First-principles data

Calculations on a single Mo adatom on Cu(100) with 0.25 ML Ga substituted into the top layer with r2SCAN+rVV10 (remark: the adatom is metastable, as it's lower once it enters or rearranges the surface; the added element's arrangement is assumed) yield a closest Cu separation at the energetically most favourable adsorption site of 2.59 Å, a vertical distance above the outermost atom of the clean surface, at the minimum-energy site of 1.81 Å, a Bader charge at the most stable site of 0.35 e and an absolute value of the Hirshfeld-projected spin moment on the adatom, most stable site of 3.91 μ_B.